Computed values

When the reaction SiH2(CH3)2* → SiH2CH3* + CH3* on Co(0001) is calculated with harmonic transition-state theory on r2SCAN+rVV10//rev-vdW-DF2 (remark: the same calculation in rev-vdW-DF2 missed its lab check on barriers; the path may rise further; it probably has a faster way to split; only an estimate, as no saddle converged; further bonds break past the saddle), the log10 of the forward rate constant in s⁻¹ (200 °C) is 11.7, the log10 of the forward rate constant in s⁻¹ (300 °C) is 11.7, the log10 of the forward rate constant in s⁻¹ (400 °C) is 11.8, the log10 of the backward rate constant in s⁻¹ (300 °C, per site at unit coverages) is -0.7 and the log10 of the reaction probability per collision from the gas (300 °C) is -0.5. We ran ωB97M-V//ωB97X-D3(BJ) on the gas-phase dissociation SiMeBr2 → SiBr2 + CH3 (remark: not checked against measurements) and found that its bond dissociation energy at 0 K is 1.94 eV. We ran PBE0-D3(BJ)/SMD//B3LYP-D4 on the wet chemical oxidation of the Ga-Sb bond in GaSb (cluster model Ga(OH)2(H2O)-SbH2) by aqueous H2O2 (stepwise oxidation mechanism, 3 additional explicit waters, etchant concentration 1 mol/L) (remark: this method missed its lab check; includes the metal's uptake of water; the metal may hold too few waters) and found that its Gibbs energy of the reactant complex relative to the separated reactants (25 °C) is -10.3 kJ/mol, its Gibbs energy of the first transition state relative to the separated reactants (Ga-O forms and H transfer, 25 °C) is 57.9 kJ/mol, its Gibbs energy of the intermediate relative to the separated reactants (with the bond whole and a new group other than water on the metal, 25 °C) is -6.0 kJ/mol, its Gibbs energy of the second transition state relative to the separated reactants (Ga-O forms, Sb-O forms, Ga-Sb breaks and O-O breaks, 25 °C) is 84.4 kJ/mol and its Gibbs energy of the product complex relative to the separated reactants (25 °C) is -335.3 kJ/mol. When substitutional Cu (CuC) in diamond (C) (neutral defect with 3 unpaired electrons) is calculated with r2SCAN meta-GGA, the displacement of Cu from the lattice site is 0.00 Å. When the reaction N-H* + Ru(C6H6)(chd) → N-Ru(chd)(C6H6·H)* (Ru(C6H6)(chd) = (benzene)(1,3-cyclohexadiene)ruthenium) on AlN(0001) with three NH2 and one NH3 per four surface Al atoms (at a gas pressure of 10 Pa, in a 1.00 nm² simulation cell) is calculated with transition-state theory on r2SCAN+rVV10 (remark: this method missed its lab check on sticking probabilities; a higher saddle may lie on the way; a lower path may exist; the polar slab has an unscreened field; with estimated vibrations), the log10 of the prefactor of the reaction from the adsorbed state in s⁻¹ (250 °C) is 11.7 and the log10 of the rate constant of the reaction from the adsorbed state in s⁻¹ (250 °C) is -20.7. When the 10 O atoms (those within 4 Å of the defect) at interstitial H (charge -1; as H on metal; nearest metals Zn at 1.6 Å, Zn at 1.7 Å, In at 2.7 Å, Zn at 2.7 Å and In at 2.8 Å) in non-crystalline In-Zn oxide of metal composition In:Zn = 1:3 is calculated with r2SCAN meta-GGA (remark: not checked against measurements; a learned potential made the glass; usually not the lowest form at this charge; without the cell's charged background, about 0.2 eV higher per unit of positive charge), the mean initial-state O 1s binding-energy shift (relative to the same atoms without the defect) is -0.12 eV. When gaseous HfPh(OMe)3 (name: trimethoxo(phenyl)hafnium) is calculated with B2GP-PLYP-D3(BJ)//ωB97X-D3(BJ) (remark: not checked against measurements; the ion is at best metastable), the adiabatic electron affinity is -0.47 eV and the anion vertical detachment energy is 0.69 eV. We ran HSE06 on r2SCAN+rVV10 geometries on HfO2 in the antipolar orthorhombic Pbca structure with a non-compensated O vacancy content of 1.56% (per O site) (constrained to polar-phase (111) (ε_biaxial = +2%), own most stable orientation, Hf32O63 per cell) (remark: not checked against measurements) and found that its energy relative to the polar Pca21 film is -4.0 meV per formula unit. We ran r2SCAN+rVV10 on a supported Cu_6 cluster on 1L PtSe2 (1T polytype) (before reaction with the surface) (remark: this method missed its lab check) and found that its energy of the heaped or upright form less the flat-lying form is 0.06 eV. We ran r2SCAN-D4//PBE0-D3(BJ) on the gas-phase reaction SnMe3(NHiPr) → SnHMe3 + HN=CMe2 (remark: not checked against measurements) and found that its reaction enthalpy at 298 K is 76.5 kJ/mol. When Si vacancy in ZrSi2 in Cmcm (the 4c Si site whose nearest neighbor is Si at 2.60 Å) is calculated with RPBE + defect scattering theory (remark: not checked against measurements), the residual resistivity in the dilute limit (averaged over directions) is 43.0 μΩ cm per at.%. When TiCl4 adsorbed on clean Mo(110) (lateral cell area: 1.12 nm²) is calculated with r2SCAN+rVV10 (remark: the adsorbed molecule has a nearly broken bond), the shortest distance from the molecule's Ti to the surface's Mo is 2.65 Å, the shortest distance from the molecule's Cl to the surface's Mo is 2.50 Å, the elongation of the molecule's most stretched Ti-Cl bond on adsorption is 23 % and the net Bader charge of the adsorbed molecule is -1.25 e.